Simulation summary

With r2SCAN, we obtain for an oxygen divacancy (VO–VO) in cubic yttrium oxide (q = 0) (remark: such values missed their lab check, which had only other elements) an initial-state chemical shift of the yttrium 3d binding energy for one atom 1.7 Å from the centre of the defect, referenced to the perfect lattice of 0.00 eV, an yttrium 3d initial-state chemical shift in binding energy, referenced to the perfect lattice and averaged over the 2 atoms in the lower-valued of 2 distinct sets lying 3.0 Å from the centre of the defect of -0.07 eV, an initial-state ΔE_B(Y 3d) w.r.t. perfect crystal (avg. of 2 atoms at r = 3.0 Å from defect center, higher-valued of 2 site types at this r) of 0.06 eV, an Y 3d binding-energy shift from the defect-free crystal in the initial-state approximation (average of 2 atoms 3.8 Å from the defect center) of -0.05 eV and an initial-state chemical shift of the yttrium 3d binding energy for one atom 5.4 Å from the centre of the defect, referenced to the perfect lattice of -0.06 eV.